Relaxed structures from a DFT study of Ni substituting for Ru at the coincidence interface of RuAl(110) with Ti-terminated TiN(111)

They can include metastable forms and reference structures, such as a clean host or a free molecule. Learned potentials proposed many of the starting structures, and made any amorphous part.

A periodic cell (Al78N63NiRu77Ti84), relaxed in r2SCAN with the first 68 atoms held:
303
Lattice="-2.9827 8.4365 0 -17.8964 -4.2182 0 0.049 0.2962 22.4024" pbc="T T T"
N -12.57 -0.913 18.349
N -15.535 -0.338 18.343
N -14.607 4.693 18.337
N -14.542 -3.151 18.364
N -17.485 -2.55 18.403
N -9.612 -1.518 18.416
N -18.515 0.248 18.357
N -7.617 0.705 18.439
N -10.617 1.309 18.4
N -13.598 1.882 18.378
N -16.556 2.457 18.387
N -19.497 3.048 18.406
N -8.658 3.514 18.415
N -11.647 4.104 18.364
N -3.623 5.074 18.389
N -6.622 5.694 18.447
N -4.571 7.875 18.431
N -4.587 0.071 18.464
N -2.596 2.283 18.455
N -5.631 2.909 18.454
N -9.627 6.313 18.472
Ti -12.896 -2.577 19.523
Ti -15.791 -1.997 19.533
Ti -11.995 2.434 19.497
Ti -0.883 2.808 19.515
Ti -14.958 3.036 19.514
Ti -12.997 5.222 19.54
Ti -4.922 6.165 19.546
Ti -7.98 -0.923 19.558
Ti -10.929 -0.317 19.562
Ti -13.887 0.222 19.587
Ti -2.849 0.608 19.623
Ti -16.855 0.752 19.596
Ti -5.904 1.201 19.615
Ti -8.972 1.828 19.593
Ti -3.946 3.429 19.582
Ti -17.883 3.623 19.553
Ti -7.011 4.033 19.61
Ti -10.038 4.619 19.611
Ti -1.94 5.539 19.564
Ti -7.95 6.827 19.589
Ti -2.895 8.449 19.572
Ru -15.34 4.634 21.64
Ru -18.453 4.808 21.649
Ru -12.335 0.42 21.672
Ru -9.36 0.365 21.673
Ru -15.378 0.53 21.69
Ru -18.414 0.641 21.697
Ru -0.652 0.641 21.748
Ru -12.19 4.625 21.726
Ru -3.452 4.836 21.716
Ru -6.486 0.363 21.788
Ru -9.165 4.659 21.817
Ru -6.302 4.822 21.774
Al -10.859 -1.746 21.929
Al -13.932 -1.593 21.899
Al -17.003 -1.483 21.92
Ru -3.638 0.549 21.852
Al -13.752 2.548 21.922
Al -10.732 2.527 21.921
Al -16.845 2.63 21.941
Al -7.798 2.546 21.99
Al -4.996 2.647 22.024
Al -2.088 2.718 21.974
Al -19.919 2.755 21.967
Al -10.791 6.669 22.092
Al -4.99 6.977 22.1
Al -7.888 6.814 22.215
Al -16.955 -3.951 1.534
Ru -15.447 -1.879 1.535
Ru -12.425 -1.934 1.525
Al -16.938 0.247 1.505
Al -13.908 0.189 1.494
Al -10.911 0.156 1.512
Ru -15.399 2.31 1.544
Al -16.915 4.435 1.492
Al -13.89 4.381 1.51
Al -2.033 4.484 1.544
Ru -9.43 -1.964 1.605
Ru -18.445 -1.84 1.587
Al -7.958 0.174 1.601
Al -2.047 0.269 1.624
Ru -12.386 2.272 1.555
Ru -9.417 2.278 1.601
Ru -6.465 2.311 1.646
Ru -18.427 2.363 1.561
Ru -3.512 2.356 1.633
Al -10.889 4.365 1.602
Al -4.969 4.453 1.624
Ru -3.51 6.6 1.639
Al -5.018 0.219 1.679
Al -7.904 4.405 1.665
Ru -9.442 6.493 1.736
Ru -6.462 6.567 1.741
Al -13.923 -1.903 3.647
Ru -18.421 0.225 3.646
Ru -15.427 0.209 3.603
Ru -12.422 0.196 3.622
Ru -18.406 4.439 3.632
Ru -15.415 4.422 3.625
Al -16.922 -1.891 3.68
Al -10.94 -1.914 3.687
Ru -9.444 0.194 3.673
Ru -6.48 0.203 3.749
Ru -0.513 0.231 3.694
Al -19.896 2.337 3.724
Al -16.916 2.325 3.663
Al -13.92 2.308 3.662
Al -10.931 2.306 3.71
Al -2.012 2.331 3.742
Ru -12.433 4.404 3.672
Ru -9.445 4.414 3.734
Ru -3.489 4.445 3.712
Ru -3.497 0.223 3.756
Al -7.958 2.314 3.764
Al -4.983 2.325 3.78
Ru -6.458 4.432 3.754
Al -10.961 6.522 3.784
Al -7.96 6.537 3.839
Al -4.967 6.55 3.811
Al -16.92 0.197 5.706
Al -13.932 0.21 5.666
Al -10.939 0.223 5.727
Al -16.905 4.425 5.733
Ru -18.396 -1.921 5.819
Ru -15.409 -1.91 5.759
Ru -12.428 -1.87 5.787
Ru -9.471 -1.882 5.844
Al -7.976 0.223 5.831
Al -1.987 0.2 5.837
Ru -18.4 2.303 5.804
Ru -15.43 2.313 5.765
Ru -12.45 2.305 5.804
Ru -9.466 2.338 5.848
Al -19.878 4.418 5.769
Al -13.936 4.432 5.756
Al -10.971 4.436 5.809
Al -1.991 4.41 5.797
Al -4.987 0.213 5.874
Ru -6.476 2.328 5.894
Ru -3.486 2.307 5.88
Al -7.975 4.437 5.854
Al -4.972 4.424 5.856
Ru -9.473 6.549 5.9
Ru -6.468 6.537 5.909
Ru -3.469 6.523 5.87
Al -13.895 -1.913 7.829
Ru -15.386 0.186 7.769
Ni -12.449 0.256 7.751
Al -13.987 2.357 7.847
Al -16.854 -1.954 7.886
Al -10.955 -1.874 7.911
Ru -18.367 0.147 7.879
Ru -0.461 0.15 7.926
Ru -9.528 0.267 7.903
Al -16.916 2.293 7.889
Al -11.007 2.384 7.907
Ru -18.381 4.387 7.876
Ru -15.43 4.447 7.872
Ru -12.476 4.459 7.921
Ru -6.499 0.245 7.99
Ru -3.463 0.19 7.983
Al -19.856 2.257 7.97
Al -4.977 2.309 8.024
Al -1.95 2.263 7.979
Al -8.013 2.361 8.004
Ru -6.496 4.436 7.972
Ru -3.462 4.383 7.955
Ru -9.506 4.477 7.956
Al -4.956 6.499 8.008
Al -10.991 6.59 8.003
Al -7.984 6.563 8.022
Al -13.929 0.233 9.678
Al -16.831 0.069 9.813
Al -11.075 0.362 9.801
Al -19.749 4.324 9.941
Al -1.918 4.287 9.946
Al -16.851 4.389 9.888
Al -14.044 4.498 9.93
Ru -15.214 -1.938 10.049
Al -1.852 0.09 9.996
Al -4.931 0.2 10.016
Al -8.022 0.348 9.977
Al -5.003 4.41 9.973
Al -11.103 4.516 9.994
Al -8.096 4.488 9.995
Ru -12.397 -1.743 10.091
Ru -15.521 2.225 10.131
Ru -12.662 2.367 10.083
Ru -18.202 -2.031 10.164
Ru -9.511 -1.764 10.24
Ru -18.383 2.203 10.197
Ru -9.67 2.401 10.177
Ru -3.425 6.398 10.218
Ru -6.466 6.513 10.225
Ru -9.511 6.624 10.243
Ru -3.39 2.237 10.267
Ru -6.513 2.403 10.272
Ti -12.933 -2.589 12.281
Ti -16.001 -1.99 12.286
Ti -10.862 -0.449 12.349
Ti -13.885 0.228 12.313
Ti -11.795 2.439 12.298
Ti -1.042 2.824 12.341
Ti -14.823 3.02 12.307
Ti -17.89 3.625 12.331
Ti -12.859 5.233 12.322
Ti -1.999 5.735 12.347
Ti -4.982 6.303 12.318
Ti -7.948 6.834 12.328
Ti -7.918 -1.062 12.352
Ti -3.062 0.616 12.381
Ti -16.914 0.889 12.365
Ti -5.954 1.2 12.392
Ti -8.836 1.838 12.37
Ti -3.951 3.433 12.362
Ti -6.877 4.023 12.402
Ti -9.841 4.624 12.418
Ti -3.058 8.465 12.399
N -14.26 -1.455 13.44
N -12.208 0.744 13.434
N -11.232 -2.083 13.467
N -17.263 -0.82 13.48
N -9.238 0.14 13.495
N -1.368 1.169 13.511
N -15.211 1.358 13.463
N -18.212 1.98 13.524
N -10.188 2.953 13.547
N -13.176 3.541 13.492
N -2.337 4.008 13.507
N -16.203 4.146 13.454
N -5.279 4.598 13.527
N -19.239 4.773 13.456
N -8.237 5.175 13.537
N -11.216 5.748 13.515
N -6.282 -0.467 13.564
N -4.309 1.771 13.551
N -7.228 2.365 13.577
N -3.321 6.807 13.557
N -6.301 7.393 13.572
Ti -14.583 -3.134 14.637
Ti -17.56 -2.521 14.685
Ti -9.572 -1.542 14.698
Ti -12.571 -0.931 14.664
Ti -15.569 -0.322 14.664
Ti -18.565 0.301 14.7
Ti -7.613 0.678 14.742
Ti -10.567 1.277 14.688
Ti -13.538 1.861 14.652
Ti -2.641 2.297 14.721
Ti -16.53 2.49 14.674
Ti -19.522 3.115 14.705
Ti -11.564 4.093 14.723
Ti -14.566 4.702 14.672
Ti -3.638 5.134 14.716
Ti -6.614 5.711 14.726
Ti -9.575 6.298 14.732
Ti -4.63 7.932 14.747
Ti -4.641 0.086 14.77
Ti -5.604 2.895 14.76
Ti -8.57 3.499 14.765
N -12.904 -2.605 15.903
N -15.88 -2.004 15.919
N -10.92 -0.391 15.931
N -13.9 0.205 15.905
N -16.878 0.806 15.925
N -11.911 2.414 15.931
N -14.892 3.013 15.912
N -17.871 3.626 15.929
N -12.908 5.236 15.934
N -7.933 -0.989 15.979
N -2.97 0.624 15.993
N -5.947 1.225 16.007
N -8.928 1.821 15.977
N -0.975 2.823 15.954
N -3.962 3.431 15.983
N -6.942 4.043 15.999
N -9.925 4.642 15.98
N -1.968 5.637 15.956
N -4.956 6.249 15.988
N -7.934 6.85 16.006
N -2.962 8.452 15.959
Ti -14.212 -1.466 17.141
Ti -13.266 3.557 17.148
Ti -11.24 -2.057 17.17
Ti -17.205 -0.875 17.166
Ti -6.282 -0.449 17.241
Ti -9.28 0.164 17.213
Ti -12.26 0.759 17.181
Ti -1.29 1.14 17.228
Ti -15.221 1.345 17.188
Ti -18.196 1.921 17.197
Ti -7.27 2.356 17.24
Ti -10.272 2.962 17.189
Ti -2.312 3.941 17.207
Ti -16.23 4.162 17.154
Ti -5.303 4.565 17.238
Ti -19.193 4.759 17.192
Ti -11.268 5.781 17.223
Ti -3.269 6.755 17.213
Ti -6.264 7.378 17.246
Ti -4.267 1.754 17.271
Ti -8.296 5.193 17.258

A periodic cell (Al78N63NiRu77Ti84), relaxed in r2SCAN with the first 68 atoms held:
303
Lattice="-2.9827 8.4365 0 -17.8964 -4.2182 0 0.049 0.2962 22.4024" pbc="T T T"
N -12.57 -0.913 18.349
N -15.535 -0.338 18.343
N -14.607 4.693 18.337
N -14.542 -3.151 18.364
N -17.485 -2.55 18.403
N -9.612 -1.518 18.416
N -18.515 0.248 18.357
N -7.617 0.705 18.439
N -10.617 1.309 18.4
N -13.598 1.882 18.378
N -16.556 2.457 18.387
N -19.497 3.048 18.406
N -8.658 3.514 18.415
N -11.647 4.104 18.364
N -3.623 5.074 18.389
N -6.622 5.694 18.447
N -4.571 7.875 18.431
N -4.587 0.071 18.464
N -2.596 2.283 18.455
N -5.631 2.909 18.454
N -9.627 6.313 18.472
Ti -12.896 -2.577 19.523
Ti -15.791 -1.997 19.533
Ti -11.995 2.434 19.497
Ti -0.883 2.808 19.515
Ti -14.958 3.036 19.514
Ti -12.997 5.222 19.54
Ti -4.922 6.165 19.546
Ti -7.98 -0.923 19.558
Ti -10.929 -0.317 19.562
Ti -13.887 0.222 19.587
Ti -2.849 0.608 19.623
Ti -16.855 0.752 19.596
Ti -5.904 1.201 19.615
Ti -8.972 1.828 19.593
Ti -3.946 3.429 19.582
Ti -17.883 3.623 19.553
Ti -7.011 4.033 19.61
Ti -10.038 4.619 19.611
Ti -1.94 5.539 19.564
Ti -7.95 6.827 19.589
Ti -2.895 8.449 19.572
Ru -15.34 4.634 21.64
Ru -18.453 4.808 21.649
Ru -12.335 0.42 21.672
Ru -9.36 0.365 21.673
Ru -15.378 0.53 21.69
Ru -18.414 0.641 21.697
Ru -0.652 0.641 21.748
Ru -12.19 4.625 21.726
Ru -3.452 4.836 21.716
Ru -6.486 0.363 21.788
Ru -9.165 4.659 21.817
Ru -6.302 4.822 21.774
Al -10.859 -1.746 21.929
Al -13.932 -1.593 21.899
Al -17.003 -1.483 21.92
Ru -3.638 0.549 21.852
Al -13.752 2.548 21.922
Al -10.732 2.527 21.921
Al -16.845 2.63 21.941
Al -7.798 2.546 21.99
Al -4.996 2.647 22.024
Al -2.088 2.718 21.974
Al -19.919 2.755 21.967
Al -10.791 6.669 22.092
Al -4.99 6.977 22.1
Al -7.888 6.814 22.215
Al -16.949 -3.949 1.537
Ru -15.446 -1.876 1.533
Ru -12.423 -1.934 1.529
Al -16.933 0.249 1.508
Al -13.909 0.189 1.493
Al -10.906 0.158 1.508
Ru -15.397 2.311 1.54
Al -16.916 4.438 1.494
Al -13.891 4.383 1.508
Al -2.03 4.488 1.542
Ru -9.428 -1.959 1.603
Ru -18.442 -1.837 1.588
Al -7.956 0.177 1.603
Al -2.044 0.272 1.624
Ru -12.385 2.275 1.556
Ru -9.414 2.281 1.6
Ru -6.462 2.315 1.646
Ru -18.424 2.367 1.563
Ru -3.509 2.359 1.633
Al -10.884 4.368 1.599
Al -4.966 4.456 1.624
Ru -3.508 6.604 1.64
Al -5.015 0.222 1.679
Al -7.9 4.408 1.664
Ru -9.44 6.497 1.736
Ru -6.459 6.57 1.741
Al -13.922 -1.899 3.649
Ru -18.419 0.229 3.642
Ru -15.421 0.214 3.613
Ru -12.415 0.201 3.611
Ru -18.4 4.445 3.64
Ru -15.413 4.42 3.626
Al -16.914 -1.885 3.682
Al -10.938 -1.912 3.686
Ru -9.441 0.198 3.676
Ru -6.475 0.21 3.749
Ru -0.506 0.237 3.693
Al -19.888 2.344 3.726
Al -16.913 2.328 3.664
Al -13.919 2.312 3.661
Al -10.923 2.312 3.707
Al -2.006 2.336 3.743
Ru -12.428 4.411 3.664
Ru -9.438 4.42 3.734
Ru -3.484 4.452 3.712
Ru -3.492 0.229 3.755
Al -7.951 2.319 3.762
Al -4.977 2.332 3.78
Ru -6.452 4.438 3.755
Al -10.954 6.529 3.781
Al -7.954 6.544 3.839
Al -4.961 6.557 3.811
Al -16.916 0.203 5.697
Al -13.925 0.215 5.665
Al -10.934 0.23 5.735
Al -16.902 4.429 5.74
Ru -18.384 -1.909 5.821
Ru -15.405 -1.879 5.785
Ru -12.427 -1.885 5.771
Ru -9.459 -1.877 5.839
Al -7.967 0.232 5.834
Al -1.977 0.212 5.834
Ru -18.389 2.308 5.809
Ru -15.428 2.295 5.784
Ru -12.445 2.339 5.777
Ru -9.454 2.35 5.846
Al -19.868 4.428 5.774
Al -13.935 4.437 5.751
Al -10.959 4.447 5.803
Al -1.982 4.42 5.793
Al -4.976 0.223 5.871
Ru -6.469 2.337 5.893
Ru -3.477 2.317 5.881
Al -7.965 4.448 5.856
Al -4.961 4.434 5.858
Ru -6.459 6.548 5.908
Ru -3.46 6.533 5.87
Ru -9.464 6.559 5.899
Ni -15.423 0.185 7.746
Al -13.883 -1.913 7.834
Ru -12.486 0.26 7.773
Al -13.974 2.358 7.843
Al -16.855 -1.951 7.884
Al -10.949 -1.852 7.91
Ru -18.322 0.164 7.869
Ru -0.456 0.159 7.926
Ru -9.484 0.282 7.913
Al -16.909 2.315 7.891
Al -11.005 2.388 7.909
Ru -18.372 4.412 7.887
Ru -15.416 4.433 7.874
Ru -12.465 4.483 7.909
Ru -3.449 0.202 7.98
Ru -6.477 0.258 7.988
Al -19.842 2.273 7.969
Al -4.961 2.325 8.023
Al -1.933 2.279 7.978
Al -7.997 2.375 8.006
Ru -6.481 4.448 7.973
Ru -3.44 4.395 7.956
Ru -9.5 4.485 7.955
Al -4.944 6.508 8.007
Al -10.976 6.607 8.004
Al -7.973 6.571 8.021
Al -13.97 0.24 9.674
Al -16.821 0.095 9.799
Al -11.06 0.381 9.816
Al -19.751 4.337 9.942
Al -1.892 4.305 9.941
Al -16.84 4.415 9.893
Al -14.026 4.518 9.923
Ru -15.229 -1.905 10.044
Al -1.841 0.108 9.998
Al -4.913 0.213 10.017
Al -7.993 0.366 9.984
Al -4.983 4.425 9.971
Al -11.104 4.526 9.993
Al -8.085 4.505 9.99
Ru -12.384 -1.749 10.115
Ru -15.507 2.228 10.116
Ru -12.673 2.389 10.083
Ru -18.181 -2.006 10.156
Ru -9.495 -1.743 10.242
Ru -18.366 2.228 10.195
Ru -9.649 2.424 10.184
Ru -3.413 6.412 10.219
Ru -6.453 6.523 10.225
Ru -9.499 6.636 10.242
Ru -3.372 2.254 10.265
Ru -6.492 2.422 10.274
Ti -12.947 -2.579 12.303
Ti -16.007 -1.996 12.29
Ti -7.925 -1.065 12.35
Ti -13.889 0.227 12.311
Ti -11.799 2.435 12.298
Ti -1.05 2.82 12.339
Ti -14.833 3.023 12.293
Ti -17.898 3.622 12.335
Ti -12.865 5.226 12.32
Ti -2.003 5.732 12.348
Ti -4.983 6.302 12.319
Ti -7.951 6.833 12.327
Ti -10.874 -0.457 12.351
Ti -3.065 0.613 12.383
Ti -16.924 0.882 12.363
Ti -5.96 1.194 12.391
Ti -8.841 1.832 12.373
Ti -3.955 3.427 12.361
Ti -6.879 4.018 12.399
Ti -9.842 4.621 12.417
Ti -3.06 8.462 12.401
N -14.27 -1.452 13.445
N -12.214 0.741 13.436
N -11.237 -2.086 13.471
N -17.268 -0.823 13.48
N -9.243 0.135 13.497
N -1.371 1.167 13.512
N -15.218 1.359 13.458
N -4.314 1.767 13.549
N -18.215 1.977 13.523
N -10.192 2.951 13.547
N -13.181 3.54 13.492
N -2.341 4.006 13.507
N -16.208 4.144 13.453
N -5.282 4.596 13.526
N -19.243 4.769 13.46
N -8.239 5.173 13.536
N -11.22 5.745 13.512
N -6.285 -0.47 13.565
N -7.231 2.362 13.576
N -3.323 6.804 13.559
N -6.303 7.391 13.572
Ti -14.587 -3.136 14.64
Ti -13.544 1.862 14.648
Ti -17.563 -2.524 14.684
Ti -9.576 -1.546 14.698
Ti -12.574 -0.931 14.671
Ti -15.572 -0.323 14.663
Ti -18.569 0.297 14.7
Ti -7.615 0.675 14.742
Ti -10.571 1.275 14.688
Ti -2.644 2.295 14.721
Ti -16.534 2.489 14.673
Ti -19.526 3.113 14.708
Ti -11.566 4.091 14.722
Ti -14.569 4.697 14.669
Ti -3.641 5.132 14.717
Ti -6.616 5.709 14.725
Ti -9.578 6.295 14.731
Ti -4.632 7.93 14.748
Ti -4.642 0.083 14.771
Ti -5.607 2.892 14.758
Ti -8.573 3.497 14.764
N -12.906 -2.606 15.905
N -15.883 -2.004 15.92
N -10.922 -0.392 15.932
N -13.903 0.206 15.906
N -16.88 0.806 15.924
N -11.914 2.413 15.931
N -14.895 3.012 15.912
N -17.873 3.624 15.93
N -12.91 5.234 15.934
N -7.935 -0.991 15.979
N -2.972 0.622 15.993
N -5.95 1.224 16.007
N -8.929 1.82 15.977
N -0.977 2.821 15.954
N -3.964 3.429 15.983
N -6.944 4.041 15.999
N -9.927 4.641 15.98
N -1.97 5.635 15.957
N -4.957 6.248 15.988
N -7.936 6.848 16.005
N -2.964 8.45 15.96
Ti -14.213 -1.466 17.143
Ti -13.266 3.557 17.147
Ti -11.241 -2.058 17.17
Ti -17.206 -0.876 17.167
Ti -6.282 -0.45 17.24
Ti -9.282 0.164 17.213
Ti -12.261 0.759 17.181
Ti -1.291 1.14 17.227
Ti -15.222 1.345 17.188
Ti -18.197 1.921 17.198
Ti -7.271 2.355 17.24
Ti -10.273 2.962 17.189
Ti -2.313 3.941 17.208
Ti -16.231 4.162 17.154
Ti -5.304 4.564 17.237
Ti -19.194 4.759 17.193
Ti -11.269 5.78 17.223
Ti -3.27 6.754 17.213
Ti -6.265 7.377 17.246
Ti -4.268 1.753 17.271
Ti -8.297 5.193 17.258

A periodic cell (Al78N63NiRu77Ti84), relaxed in r2SCAN with the first 68 atoms held:
303
Lattice="-2.9827 8.4365 0 -17.8964 -4.2182 0 0.049 0.2962 22.4024" pbc="T T T"
N -12.57 -0.913 18.349
N -15.535 -0.338 18.343
N -14.607 4.693 18.337
N -14.542 -3.151 18.364
N -17.485 -2.55 18.403
N -9.612 -1.518 18.416
N -18.515 0.248 18.357
N -7.617 0.705 18.439
N -10.617 1.309 18.4
N -13.598 1.882 18.378
N -16.556 2.457 18.387
N -19.497 3.048 18.406
N -8.658 3.514 18.415
N -11.647 4.104 18.364
N -3.623 5.074 18.389
N -6.622 5.694 18.447
N -4.571 7.875 18.431
N -4.587 0.071 18.464
N -2.596 2.283 18.455
N -5.631 2.909 18.454
N -9.627 6.313 18.472
Ti -12.896 -2.577 19.523
Ti -15.791 -1.997 19.533
Ti -11.995 2.434 19.497
Ti -0.883 2.808 19.515
Ti -14.958 3.036 19.514
Ti -12.997 5.222 19.54
Ti -4.922 6.165 19.546
Ti -7.98 -0.923 19.558
Ti -10.929 -0.317 19.562
Ti -13.887 0.222 19.587
Ti -2.849 0.608 19.623
Ti -16.855 0.752 19.596
Ti -5.904 1.201 19.615
Ti -8.972 1.828 19.593
Ti -3.946 3.429 19.582
Ti -17.883 3.623 19.553
Ti -7.011 4.033 19.61
Ti -10.038 4.619 19.611
Ti -1.94 5.539 19.564
Ti -7.95 6.827 19.589
Ti -2.895 8.449 19.572
Ru -15.34 4.634 21.64
Ru -18.453 4.808 21.649
Ru -12.335 0.42 21.672
Ru -9.36 0.365 21.673
Ru -15.378 0.53 21.69
Ru -18.414 0.641 21.697
Ru -0.652 0.641 21.748
Ru -12.19 4.625 21.726
Ru -3.452 4.836 21.716
Ru -6.486 0.363 21.788
Ru -9.165 4.659 21.817
Ru -6.302 4.822 21.774
Al -10.859 -1.746 21.929
Al -13.932 -1.593 21.899
Al -17.003 -1.483 21.92
Ru -3.638 0.549 21.852
Al -13.752 2.548 21.922
Al -10.732 2.527 21.921
Al -16.845 2.63 21.941
Al -7.798 2.546 21.99
Al -4.996 2.647 22.024
Al -2.088 2.718 21.974
Al -19.919 2.755 21.967
Al -10.791 6.669 22.092
Al -4.99 6.977 22.1
Al -7.888 6.814 22.215
Al -16.951 -3.952 1.535
Ru -15.445 -1.88 1.535
Ru -12.422 -1.935 1.527
Al -16.933 0.246 1.508
Al -13.906 0.187 1.493
Al -10.904 0.157 1.512
Ru -15.396 2.308 1.543
Al -16.915 4.435 1.49
Al -13.888 4.381 1.502
Al -2.029 4.484 1.544
Ru -9.426 -1.96 1.605
Ru -18.442 -1.841 1.588
Al -7.954 0.175 1.607
Al -2.043 0.269 1.625
Ru -12.383 2.272 1.556
Ru -9.413 2.278 1.599
Ru -6.461 2.309 1.647
Ru -18.423 2.362 1.562
Ru -3.508 2.355 1.634
Al -10.881 4.366 1.599
Al -4.963 4.452 1.619
Ru -3.506 6.6 1.639
Al -5.016 0.218 1.68
Al -7.901 4.404 1.664
Ru -9.439 6.493 1.733
Ru -6.459 6.566 1.741
Al -13.918 -1.904 3.646
Ru -18.416 0.224 3.648
Ru -15.418 0.208 3.608
Ru -12.415 0.196 3.614
Ru -18.398 4.438 3.636
Ru -15.408 4.418 3.621
Al -16.915 -1.891 3.68
Al -10.931 -1.911 3.686
Ru -9.439 0.198 3.679
Ru -0.504 0.232 3.695
Al -19.89 2.336 3.724
Al -16.912 2.322 3.662
Al -13.911 2.307 3.661
Al -10.919 2.308 3.708
Al -2.006 2.33 3.743
Ru -12.429 4.407 3.66
Ru -9.437 4.414 3.737
Ru -6.447 4.434 3.746
Ru -3.484 4.445 3.711
Ru -6.472 0.201 3.752
Ru -3.49 0.223 3.754
Al -7.949 2.314 3.765
Al -4.979 2.323 3.782
Al -10.949 6.526 3.784
Al -7.957 6.538 3.841
Al -4.96 6.552 3.811
Al -16.915 0.196 5.707
Al -13.919 0.21 5.677
Al -10.923 0.227 5.734
Al -16.895 4.421 5.739
Ru -18.387 -1.922 5.821
Ru -15.402 -1.913 5.761
Ru -12.419 -1.893 5.767
Ru -9.45 -1.883 5.84
Al -7.958 0.223 5.832
Al -1.979 0.2 5.835
Ru -18.392 2.3 5.805
Ru -15.422 2.313 5.762
Ru -12.432 2.336 5.783
Al -19.868 4.415 5.776
Al -13.919 4.434 5.753
Al -10.962 4.44 5.79
Al -7.954 4.44 5.837
Al -1.99 4.409 5.797
Al -4.979 0.209 5.869
Ru -6.47 2.33 5.897
Ru -3.479 2.307 5.881
Ru -9.45 2.365 5.868
Al -4.969 4.425 5.854
Ru -9.46 6.52 5.925
Ru -6.461 6.537 5.908
Ru -3.461 6.523 5.87
Al -13.874 -1.916 7.838
Ru -15.415 0.176 7.774
Ru -12.433 0.245 7.782
Al -13.967 2.339 7.846
Al -16.85 -1.961 7.892
Al -10.928 -1.868 7.91
Ru -18.372 0.147 7.878
Ru -0.454 0.151 7.927
Ru -9.468 0.284 7.909
Al -16.906 2.294 7.892
Al -10.994 2.373 7.911
Ru -18.363 4.389 7.883
Ru -15.397 4.434 7.871
Ru -12.409 4.47 7.915
Ni -9.499 4.476 7.932
Ru -6.471 0.235 7.989
Ru -3.451 0.198 7.98
Al -19.849 2.261 7.971
Al -4.973 2.315 8.023
Al -1.945 2.268 7.979
Al -7.983 2.359 8
Ru -6.527 4.445 7.972
Ru -3.468 4.387 7.957
Al -4.953 6.503 8.004
Al -10.976 6.602 7.999
Al -7.968 6.569 8.016
Al -13.934 0.223 9.7
Al -16.833 0.062 9.819
Al -11.018 0.385 9.826
Al -19.743 4.322 9.942
Al -1.915 4.291 9.947
Al -16.822 4.392 9.891
Al -14.013 4.495 9.919
Al -1.849 0.091 9.996
Al -4.922 0.206 10.018
Al -7.99 0.357 9.979
Al -5.004 4.417 9.969
Al -11.103 4.521 10.009
Al -8.096 4.505 9.974
Ru -15.2 -1.949 10.067
Ru -12.346 -1.756 10.13
Ru -15.517 2.217 10.14
Ru -12.651 2.38 10.088
Ru -9.618 2.459 10.146
Ru -18.197 -2.033 10.168
Ru -9.475 -1.752 10.23
Ru -18.375 2.205 10.199
Ru -3.423 6.4 10.216
Ru -6.466 6.516 10.216
Ru -9.499 6.609 10.216
Ru -3.384 2.242 10.265
Ru -6.507 2.413 10.265
Ti -12.958 -2.582 12.298
Ti -16.009 -1.988 12.291
Ti -7.925 -1.068 12.342
Ti -13.893 0.23 12.324
Ti -11.803 2.436 12.304
Ti -1.046 2.825 12.342
Ti -14.831 3.024 12.303
Ti -17.897 3.63 12.331
Ti -12.87 5.227 12.324
Ti -2.004 5.736 12.348
Ti -4.986 6.304 12.316
Ti -7.954 6.833 12.324
Ti -10.883 -0.465 12.36
Ti -3.066 0.616 12.379
Ti -16.92 0.894 12.367
Ti -5.958 1.205 12.393
Ti -8.846 1.824 12.36
Ti -3.956 3.434 12.359
Ti -6.883 4.02 12.393
Ti -9.844 4.619 12.416
Ti -3.061 8.467 12.399
N -12.215 0.741 13.441
N -16.263 -3.662 13.46
N -11.242 -2.086 13.478
N -14.272 -1.45 13.452
N -17.269 -0.817 13.484
N -9.244 0.132 13.492
N -1.372 1.17 13.511
N -15.218 1.363 13.468
N -4.313 1.771 13.549
N -18.217 1.983 13.525
N -10.191 2.948 13.54
N -13.181 3.54 13.494
N -2.342 4.009 13.507
N -16.21 4.147 13.459
N -5.285 4.598 13.524
N -8.241 5.172 13.532
N -11.22 5.745 13.511
N -6.286 -0.468 13.555
N -7.236 2.362 13.569
N -3.326 6.808 13.557
N -6.306 7.393 13.568
Ti -14.59 -3.134 14.642
Ti -17.566 -2.519 14.687
Ti -9.573 -1.546 14.699
Ti -12.576 -0.931 14.675
Ti -15.576 -0.32 14.668
Ti -18.571 0.302 14.701
Ti -7.618 0.675 14.736
Ti -10.57 1.274 14.686
Ti -13.543 1.863 14.655
Ti -2.647 2.297 14.72
Ti -16.536 2.492 14.676
Ti -19.528 3.116 14.707
Ti -11.566 4.093 14.723
Ti -14.569 4.7 14.673
Ti -3.643 5.134 14.715
Ti -6.619 5.71 14.722
Ti -9.579 6.297 14.727
Ti -4.635 7.931 14.747
Ti -4.644 0.085 14.769
Ti -5.609 2.895 14.757
Ti -8.573 3.495 14.759
N -12.907 -2.606 15.907
N -15.885 -2.003 15.922
N -10.922 -0.391 15.933
N -13.904 0.207 15.909
N -16.882 0.807 15.927
N -11.912 2.413 15.932
N -14.895 3.013 15.915
N -17.876 3.625 15.931
N -12.91 5.235 15.935
N -7.934 -0.99 15.977
N -2.973 0.624 15.992
N -5.951 1.225 16.004
N -8.929 1.82 15.974
N -0.979 2.823 15.954
N -3.966 3.431 15.982
N -6.945 4.042 15.997
N -9.926 4.641 15.978
N -1.973 5.637 15.957
N -4.959 6.249 15.986
N -7.937 6.849 16.003
N -2.966 8.452 15.959
Ti -14.214 -1.465 17.144
Ti -13.266 3.557 17.149
Ti -11.241 -2.058 17.171
Ti -17.207 -0.875 17.168
Ti -6.283 -0.451 17.239
Ti -9.281 0.164 17.213
Ti -12.261 0.759 17.182
Ti -1.291 1.14 17.228
Ti -15.222 1.345 17.189
Ti -18.198 1.922 17.198
Ti -7.271 2.355 17.239
Ti -10.273 2.962 17.189
Ti -2.314 3.941 17.207
Ti -16.231 4.162 17.155
Ti -5.305 4.565 17.236
Ti -19.194 4.759 17.193
Ti -11.269 5.78 17.223
Ti -3.27 6.755 17.213
Ti -6.266 7.377 17.245
Ti -4.269 1.754 17.27
Ti -8.297 5.193 17.256
